* spinel zinc gallate: r2SCAN for the defects, against the other code's G0W0 band edges n-type doping limit below the G0W0 CBM -0.41 eV